Simulation summary

formula; space group; system; functional; remark; formation enthalpy [eV]
Cd2ZnTe3; P1; neutral Zn vacancy, 36-atom cell, from the pure elements; LDA; doubtful: it includes the strain energy of another functional's geometry; 2.13
tetragonal CsRbCa₂Bi₂; P4mm, no. 99; neutral calcium vacancy, 24-atom cell, chemical potentials of the pure elements; HSE06; doubtful: it includes the strain energy of another functional's geometry; 3.63
ZnCrAlS4; Imma; neutral Al-on-Zn antisite, 28-atom cell, from the pure elements; r2SCAN+rVV10; -; 0.03
monoclinic Mg₂Y₂Cu; C2/c, no. 15; neutral yttrium vacancy, 30-atom cell, chemical potentials of the pure elements; LDA; doubtful: it includes the strain energy of another functional's geometry; 1.96
trigonal Rh₂Pd; P3̄m1, no. 164; neutral boron interstitial defect, 27-atom host supercell, Pd-rich regime; mBEEF; doubtful: it includes the strain energy of another functional's geometry; -0.63
trigonal Sr₂AuIn₆; P3̄, no. 147; neutral strontium vacancy, 27-atom cell, chemical potentials of the pure elements; HSE06; doubtful: it includes the strain energy of another functional's geometry; 2.21
tetragonal ordered Sc₀.₅Al₀.₅N; P4mm, no. 99; neutral aluminum vacancy (site 1 of 3), 48-atom cell, chemical potentials of the pure elements; MACE-MPA-0+D3(BJ) (machine-learned potential); -; 5.96
rhombohedral Ga₄Al₃Sb₇; R3, no. 146; neutral aluminum-on-antimony antisite defect (next to 1 Al and 3 Ga), 28-atom cell, chemical potentials of the pure elements; r2SCAN+D4; -; 2.21
orthorhombic TaNb₂WSe₈; Pmm2, no. 25; neutral selenium vacancy (next to 1 Nb and 2 Ta), 24-atom cell, chemical potentials of the pure elements; r2SCAN+D3(BJ); -; 2.49
BiIn₃Te₆; -; neutral indium vacancy (5-fold site) in a sheet, 40-atom cell, chemical potentials of the pure elements; HSE06; doubtful: it includes the strain energy of another functional's geometry; 0.85
monoclinic ordered Sn₀.₈Ge₀.₂Te; C2/m, no. 12; neutral oxygen interstitial defect, 30-atom cell, chemical potentials of the pure elements; N12; doubtful: it includes the strain energy of another functional's geometry; -1.24
ScIn2AlN4; Amm2; neutral In interstitial, 32-atom cell, from the pure elements; r2SCAN; -; 5.41
tetragonal MgY₂Pd₃Al₄; P4̄m2, no. 115; neutral palladium vacancy (8-fold site), 40-atom cell, chemical potentials of the pure elements; SOGGA11; doubtful: it includes the strain energy of another functional's geometry; 2.26
triclinic InGa₇P₂As₆; P1, no. 1; neutral gallium-on-phosphorus antisite defect (site 2 of 2), 32-atom cell, chemical potentials of the pure elements; LDA; doubtful: it includes the strain energy of another functional's geometry; 1.77
rhombohedral Co₂AgAl₄; R3̄m, no. 166; neutral silver-on-cobalt antisite defect, 28-atom cell, chemical potentials of the pure elements; r2SCAN; -; 0.96
monoclinic ordered ZnS₀.₅Te₀.₅; Cm, no. 8; neutral sulfur vacancy (site 1 of 3), 36-atom cell, chemical potentials of the pure elements; r2SCAN+SOC; doubtful: it includes the strain energy of another functional's geometry; 3.96
rhombohedral Y₂Fe₁₇; R3̄m, no. 166; neutral iron vacancy (13-fold site), 38-atom host supercell, Y-rich regime; MACE-MPA-0 (machine-learned potential); -; 1.84
tetragonal UGeTe; I4/mmm, no. 139; neutral uranium vacancy, 30-atom cell, chemical potentials of the pure elements; PET-OMat-S (machine-learned potential); -; 2.24
Na2LiIrCl6; R3; neutral Ir vacancy, 40-atom cell, from the pure elements; r2SCAN+D3(BJ)-ATM; -; 3.76
cubic La₅Ru₃Ga₂; I2₁3, no. 199; neutral lanthanum vacancy (16-fold site), 40-atom cell, chemical potentials of the pure elements; PBEsol; doubtful; 2.95
MgNbZn2; P4/mmm; neutral Zn vacancy, 32-atom cell, from the pure elements; r2SCAN; -; 1.47
monoclinic MgPd₄Sb; C2/m, no. 12; neutral antimony-on-palladium antisite defect (next to 2 Mg, 7 Pd and 3 Sb), 36-atom cell, chemical potentials of the pure elements; HSE06; doubtful: it includes the strain energy of another functional's geometry; 0.76
cubic Ni₃Bi₂Se₂; I2₁3, no. 199; neutral nickel-on-selenium antisite defect, 28-atom cell, chemical potentials of the pure elements; HSE06; doubtful: it includes the strain energy of another functional's geometry; 3.08
trigonal Ti₃Al₃Si₂C₄; P3̄m1, no. 164; neutral aluminum-on-titanium antisite defect (6-fold site), 48-atom cell, chemical potentials of the pure elements; r2SCAN; doubtful: the cells may differ in a second way, such as a distortion that only some of them made, so their differences needn't come from the stated change; 2.23
triclinic ordered Ta₀.₃₇₅Nb₀.₆₂₅P; P1, no. 1; neutral niobium-on-tantalum antisite defect (site 2 of 2), 32-atom cell, chemical potentials of the pure elements; PBEsol; -; -0.15
triclinic Hf₅ZrTi₂N₄; P1, no. 1; neutral hafnium vacancy (site 4 of 4), 36-atom cell, chemical potentials of the pure elements; PET-OMAD-S (machine-learned potential); -; 3.70
Ca5Cu2In; Fmmm; neutral In vacancy, 32-atom cell, from the pure elements; r2SCAN+SOC; doubtful: it includes the strain energy of another functional's geometry; 2.04
cubic Cu₇In; Fm3̄m, no. 225; neutral indium vacancy, 32-atom host supercell, In-rich regime; LDA; doubtful: it includes the strain energy of another functional's geometry; 1.59
cubic Fe₁₄CoPt; Pm3̄m, no. 221; neutral iron vacancy (site 2 of 3), 32-atom cell, chemical potentials of the pure elements; PET-OMat-S (machine-learned potential); -; 2.06
ScTi3; P63/mmc; neutral Ti interstitial, 24-atom cell, Ti-rich; vdW-DF3-opt1; doubtful: it includes the strain energy of another functional's geometry; 1.68
tetragonal SrAgAl₆; P4/mmm, no. 123; neutral silver vacancy, 32-atom cell, chemical potentials of the pure elements; PET-MAD-S 1.6 (machine-learned potential); -; 1.33
Ti2PtNiGe2; Pm; neutral Ge vacancy (site 4 of 8), 48-atom cell, from the pure elements; r2SCAN; -; 4.03